Computed values

formula; space group; system; theory; result
W2MoSi6; Fmmm, no. 69; -0.8% uniaxial strain parallel to [010]; DFT (PBE); "total energy per atom referenced to zero strain 1.417 meV atom⁻¹; axial stress under uniaxial loading (tensile positive) -4.051 GPa"
SnWO5; Pm, no. 6; -0.8% (001) biaxial strain; DFT (PBEsol); "total energy per atom referenced to zero strain 1.518 meV atom⁻¹; avg. in-plane stress (+ = tension) -2.288 GPa"
rubidium tetrachloropalladate(II); P4/mmm, no. 123; +0.8% (001) biaxial strain; PET-MAD-S 1.6 (machine-learned potential); "total energy per atom referenced to zero strain 0.368 meV atom⁻¹; avg. in-plane stress (+ = tension) 0.209 GPa"
Sn2Ge5Si; I-42m, no. 121; -2% (001) biaxial strain; DFT-LDA; "total energy per atom referenced to zero strain 7.550 meV atom⁻¹; avg. in-plane stress (+ = tension) -2.597 GPa"